DFT results

amorphous InGaZnO_x (In/Ga/Zn molar ratio 1/3/2), Ga atom (bonded to 4 O at 1.85 to 2.00 Å), defect-free, quenched sample 2 by DFT-r2SCAN (remark: such values missed their lab check; a learned potential made the glass) → C_Q (e²qQ/h) of ⁷¹Ga 23.2 MHz, electric-field-gradient (EFG) asymmetry η 0.75
pair of neutral Y and Re atoms in vacuum, lowest electronic state found, head-on collision, by centre-of-mass energy by scalar-relativistic ωB97M-V (remark: not checked against measurements; lacks spin-orbit coupling, which matters here) → minimum interatomic separation R_min in a collision at 1 eV 1.881 Å, minimum interatomic separation R_min in a collision at 3 eV 1.776 Å, minimum interatomic separation R_min in a collision at 10 eV 1.602 Å, minimum interatomic separation R_min in a collision at 30 eV 1.405 Å, minimum interatomic separation R_min in a collision at 100 eV 1.165 Å
amorphous InGaZnO_x (In/Ga/Zn molar ratio 10/1/1), O atom (of a hydroxyl; neighbours In at 2.29 Å (which has 6 O), In at 2.34 Å (6 O), In at 2.43 Å (6 O); H at 0.974 Å; 0.97 Å from the defect) at interstitial H (charge +1; as a hydroxyl; nearest metals In at 2.6 Å, In at 2.7 Å, In at 2.7 Å, Ga at 2.9 Å and In at 3.0 Å), 1 eV broadening, energy scale calibrated to ZnO's measured peak by r2SCAN with half a core hole (remark: not checked against measurements; a learned potential made the glass) → O K-edge absorption intensity at the top of peak 1 of 2 (as a cross section) 1.31 Mb, σ_peak (O K-edge, 2nd of 2 peaks) 0.48 Mb
pristine TiN (100) facet, O atom (in C5H2F5O2; bonded to C, and to Ti of the surface; accepting an H bond from O) of reacted hexafluoroacetylacetone (enol) (split into C5H2F5O2 (on Ti) and F (on Ti)), coverage 0.86 per nm² by PBEsol ΔSCF on r2SCAN+rVV10 geometries (remark: its lab check passed, but had no case like this; other products may be lower) → Fermi-referenced O 1s XPS binding energy calibrated to a single measured peak 532.02 eV